DFT results

When the gas-phase reaction Hf(CH3O)(MeCp)2(CH3) + Si(NH2)4 → Hf(CH3O)(MeCp)2(NH2) + Si(CH3)(NH2)3 (second reactant: a molecular model of an amino group; surface modeled: silicon nitride) is calculated with r2SCAN-D4//ωB97X-D3(BJ) (remark: not checked against measurements), the reaction enthalpy at 298 K is -21.5 kJ/mol.

When the etch step *NbOCl2 + *Cl → NbOCl3(g) (the Nb is an adatom, and takes Cl from the terrace) on Nb(110) with a terrace Cl density of 3.3 per nm² (1.23 nm² cell) is calculated with r2SCAN+rVV10 (remark: not checked against measurements; the saddle may be that of another motion), the activation barrier (from the start of the path) is 0.69 eV, the reverse barrier (from the adsorbed products) is 0.22 eV and the overall barrier (largest rise from any state to a later one, desorption included) is 5.40 eV.